Calculated properties

BaCu₃ (space group R3̄m)
functional: r²SCAN
spectral reflectance R(λ) at 450 nm: 53 %
spectral reflectance R(λ) at 550 nm: 50 %
spectral reflectance R(λ) at 633 nm: 58 %
spectral reflectance R(λ) at 650 nm: 58 %

Sc2Zn (space group Cmcm)
functional: r²SCAN
spectral reflectance R(λ) at 450 nm: 52 %
spectral reflectance R(λ) at 550 nm: 48 %
spectral reflectance R(λ) at 633 nm: 52 %
spectral reflectance R(λ) at 650 nm: 52 %

MgHf₂Ru₅B₂ (space group P4/mbm)
functional: r²SCAN
spectral reflectance R(λ) at 450 nm: 45 %
spectral reflectance R(λ) at 550 nm: 45 %
spectral reflectance R(λ) at 633 nm: 45 %
spectral reflectance R(λ) at 650 nm: 45 %

MgHf₂Zr₂ (space group C2/c)
functional: r²SCAN
spectral reflectance R(λ) at 450 nm: 56 %
spectral reflectance R(λ) at 550 nm: 57 %
spectral reflectance R(λ) at 633 nm: 56 %
spectral reflectance R(λ) at 650 nm: 56 %

Cd₂OSe (space group Pnma)
functional: r²SCAN
spectral reflectance R(λ) at 450 nm: 24 %
spectral reflectance R(λ) at 550 nm: 23 %
spectral reflectance R(λ) at 633 nm: 23 %
spectral reflectance R(λ) at 650 nm: 22 %

HfNb₂AlC₂ (space group P6₃/mmc)
functional: r²SCAN
spectral reflectance R(λ) at 450 nm: 45 %
spectral reflectance R(λ) at 550 nm: 46 %
spectral reflectance R(λ) at 633 nm: 51 %
spectral reflectance R(λ) at 650 nm: 52 %

Sc₃Ni₂Zn₄ (space group C2/m)
functional: r²SCAN
spectral reflectance R(λ) at 450 nm: 51 %
spectral reflectance R(λ) at 550 nm: 54 %
spectral reflectance R(λ) at 633 nm: 59 %
spectral reflectance R(λ) at 650 nm: 61 %

Pt7Al2Sn (space group I4/mmm)
functional: r²SCAN
spectral reflectance R(λ) at 450 nm: 61 %
spectral reflectance R(λ) at 550 nm: 60 %
spectral reflectance R(λ) at 633 nm: 62 %
spectral reflectance R(λ) at 650 nm: 63 %

Zr₂AuN (space group Cmcm)
functional: r²SCAN
spectral reflectance R(λ) at 450 nm: 45 %
spectral reflectance R(λ) at 550 nm: 56 %
spectral reflectance R(λ) at 633 nm: 57 %
spectral reflectance R(λ) at 650 nm: 57 %

Zr₃Pt₃ZnIn₂ (space group Amm2)
functional: r²SCAN
spectral reflectance R(λ) at 450 nm: 51 %
spectral reflectance R(λ) at 550 nm: 55 %
spectral reflectance R(λ) at 633 nm: 56 %
spectral reflectance R(λ) at 650 nm: 56 %

Cu₈Sn (space group I4/mmm)
functional: r²SCAN
spectral reflectance R(λ) at 450 nm: 52 %
spectral reflectance R(λ) at 550 nm: 63 %
spectral reflectance R(λ) at 633 nm: 81 %
spectral reflectance R(λ) at 650 nm: 85 %

La₆Ag₅Sn (space group Immm)
functional: r²SCAN
spectral reflectance R(λ) at 450 nm: 44 %
spectral reflectance R(λ) at 550 nm: 50 %
spectral reflectance R(λ) at 633 nm: 56 %
spectral reflectance R(λ) at 650 nm: 57 %

Ca₂Rh₄PdSb₃ (space group P4̄m2)
functional: r²SCAN
spectral reflectance R(λ) at 450 nm: 49 %
spectral reflectance R(λ) at 550 nm: 52 %
spectral reflectance R(λ) at 633 nm: 55 %
spectral reflectance R(λ) at 650 nm: 56 %

Ti₃Pd₁₂Ag (space group P4/mmm)
functional: r²SCAN
spectral reflectance R(λ) at 450 nm: 63 %
spectral reflectance R(λ) at 550 nm: 63 %
spectral reflectance R(λ) at 633 nm: 67 %
spectral reflectance R(λ) at 650 nm: 67 %

MgZnIn₂ (space group R3̄m)
functional: r²SCAN
spectral reflectance R(λ) at 450 nm: 86 %
spectral reflectance R(λ) at 550 nm: 84 %
spectral reflectance R(λ) at 633 nm: 83 %
spectral reflectance R(λ) at 650 nm: 83 %

LaAgZn (space group Imm2)
functional: r²SCAN
spectral reflectance R(λ) at 450 nm: 53 %
spectral reflectance R(λ) at 550 nm: 64 %
spectral reflectance R(λ) at 633 nm: 66 %
spectral reflectance R(λ) at 650 nm: 66 %